Task: estimate the MS-B86bl result for Li at the Be position in Be2Hf (P6/mmm) (substitution level 1/24).
Answer: density of states within about 0.4 eV of the Fermi level 0.577 states/eV per atom

Q: What does r2SCAN meta-GGA give for N at the O position (next to 2 Ir and 1 Ni) in IrNiO4 (I41md) (substitution level 1/16)?
A: The density of states within about 0.4 eV of the Fermi level is 0.441 states/eV per atom, the spin polarisation near the Fermi level is 17.66 %, the net spin moment of the cell is 3.299 μB and the largest spin moment on one atom is 1.067 μB.

Q: What does r2SCAN meta-GGA give for Fe at the vanadium position (site 2 of 2) in V4AuC2S (P-6m2) (substitution level 1/16)?
A: The density of states within about 0.4 eV of the Fermi level is 0.687 states/eV per atom.

Q: What does DFT (PBEsol) give for Zn at the Al position (site 1 of 4) in Co5Cu2Al7 (P4/mmm) (14.3% Zn doping)?
A: The density of states within about 0.4 eV of the Fermi level is 0.427 states/eV per atom.

Task: estimate the r2SCAN+SOC result for As at the Sn position (next to 2 Ge and 2 Sn) in Si2GeSn (Pmm2) (substitution level 1/8).
Answer: density of states within about 0.4 eV of the Fermi level 0.155 states/eV per atom

Task: estimate the DFT (PBEsol) result for Ni4AuIn (F-43m) (remark: not the ground state; doubtful).
Answer: density of states within about 0.4 eV of the Fermi level 1.053 states/eV per atom

Q: What does r2SCAN meta-GGA give for P at the Te position (next to 3 Mn and 1 Pd) in MnPdTe2 (R3m) (substitution level 1/14)?
A: The density of states within about 0.4 eV of the Fermi level is 0.473 states/eV per atom, the spin polarisation near the Fermi level is 22.98 %, the net spin moment of the cell is 25.51 μB and the largest spin moment on one atom is 4.158 μB.

Q: What does DFT (PBEsol) give for Mo2RhCo5 (Amm2) (remark: doubtful: the average over energy may be far from the value at the Fermi level itself, and can even change the other way)?
A: The density of states within about 0.4 eV of the Fermi level is 0.890 states/eV per atom and the spin polarisation near the Fermi level is -1.05 %.

Task: estimate the MS-B86bl result for SrMg6In2 (P4/mmm).
Answer: density of states within about 0.4 eV of the Fermi level 0.422 states/eV per atom

Q: What does HSE06 hybrid DFT give for Zn at the In position (site 2 of 4) in AuInSn (Cm) (substitution level 1/12)?
A: The density of states within about 0.4 eV of the Fermi level is 0.325 states/eV per atom.

Q: What does r2SCAN meta-GGA give for a neutral Zr vacancy (next to 2 Sc and 9 Zr) in ScZr7 (Immm) (24-site supercell)?
A: The density of states within about 0.4 eV of the Fermi level is 1.054 states/eV per atom.

Q: What does DFT-LDA give for a neutral Co vacancy in Sc4IrCo2 (R-3m) (28-site supercell)?
A: The density of states within about 0.4 eV of the Fermi level is 0.632 states/eV per atom.

Task: estimate the vdW-DF2 result for Pd3PtNi4Sn8 (I4mm).
Answer: density of states within about 0.4 eV of the Fermi level 0.486 states/eV per atom

Task: estimate the BEEF-vdW result for Ba2Nb5O9 (P4/mmm).
Answer: density of states within about 0.4 eV of the Fermi level 0.197 states/eV per atom

Q: What does HSE06 hybrid DFT give for Ba3FeSb2O6 (P-3m1) (remark: not the ground state)?
A: The density of states within about 0.4 eV of the Fermi level is 0.191 states/eV per atom, the spin polarisation near the Fermi level is 11.96 % and the largest spin moment on one atom is 3.567 μB.

Q: What does optB88-vdW give for Ru7IrSi8 (Fmmm) (remark: doubtful)?
A: The density of states within about 0.4 eV of the Fermi level is 0.333 states/eV per atom.

Q: What does DFT (PBEsol) give for Ni2AuZn (I4/mmm)?
A: The density of states within about 0.4 eV of the Fermi level is 1.066 states/eV per atom.

Task: estimate the DFT (PBEsol) result for a neutral Zn-on-Y antisite in YPt2Zn (P4/mmm) (32-site supercell).
Answer: density of states within about 0.4 eV of the Fermi level 0.273 states/eV per atom

Q: What does optPBE-vdW give for N at the C position in Hf4C2AsTe (P-6m2) (substitution level 1/8)?
A: The density of states within about 0.4 eV of the Fermi level is 0.294 states/eV per atom.

Q: What does r2SCAN meta-GGA give for a neutral Ca vacancy in Ca3Ir4Ge4 (I-43m) (33-site supercell)?
A: The density of states within about 0.4 eV of the Fermi level is 0.423 states/eV per atom.

Q: What does DFT-LDA give for ZrWN2 (P-6)?
A: The density of states within about 0.4 eV of the Fermi level is 0.175 states/eV per atom.

Q: What does r2SCAN+SOC give for Nb at the Ti position in TiMoSi (P31m) (substitution level 1/9)?
A: The density of states within about 0.4 eV of the Fermi level is 0.766 states/eV per atom.

Q: What does DFT (PBEsol) give for Rh2PtNi (P4/mmm)?
A: The density of states within about 0.4 eV of the Fermi level is 1.441 states/eV per atom, the spin polarisation near the Fermi level is -18.40 % and the largest spin moment on one atom is 0.818 μB.

Task: estimate the DFT (PBEsol) result for Pb at the Sn position (site 1 of 2) in Cd3Sn4HgTe8 (C2/m) (substitution level 1/8).
Answer: density of states within about 0.4 eV of the Fermi level 0.310 states/eV per atom

Q: What does MS0 give for Sb at the Ge position (12-fold site) in V10Ge7 (P-31m) (substitution level 1/14)?
A: The density of states within about 0.4 eV of the Fermi level is 0.713 states/eV per atom.

Task: estimate the DFT (PBEsol) result for Ru at the Al position (site 1 of 3) in h-TiAl2 (12.5% Ru doping).
Answer: density of states within about 0.4 eV of the Fermi level 0.713 states/eV per atom

Q: What does DFT (PBEsol) give for Nb4WC2N3 (P3m1)?
A: The density of states within about 0.4 eV of the Fermi level is 0.342 states/eV per atom, the shear modulus (Hill average) is 191.6 GPa, the Young's modulus (Hill average) is 480.6 GPa, the elastic constant C11 is 572.7 GPa, the elastic constant C12 is 215.0 GPa and the elastic constant C13 is 152.0 GPa.

Task: estimate the HSE06 hybrid DFT result for Cd substituting for Ag in Ca4Ag2ZnGa (R-3m) (1 in 8).
Answer: density of states within about 0.4 eV of the Fermi level 0.497 states/eV per atom

Q: What does r2SCAN meta-GGA give for Zr substituting for Ca (6-fold site) in Ca3Zn (Cmcm) (1 in 18)?
A: The density of states within about 0.4 eV of the Fermi level is 0.982 states/eV per atom.

Q: What does r2SCAN+SOC give for Sc5CCl8 (C2/m)?
A: The density of states within about 0.4 eV of the Fermi level is 0.339 states/eV per atom.

Q: What does r2SCAN meta-GGA give for Ni2PdSi4 (Cm)?
A: The density of states within about 0.4 eV of the Fermi level is 0.325 states/eV per atom and the energy of mixing from Pd3Si4 and Ni3Si4 in the C2/m structure is 40.53 meV/atom.

Q: What does r2SCAN+SOC give for Nb at the Ti position in HfZrTiNi4As4 (Pm) (substitution level 1/4)?
A: The density of states within about 0.4 eV of the Fermi level is 0.394 states/eV per atom.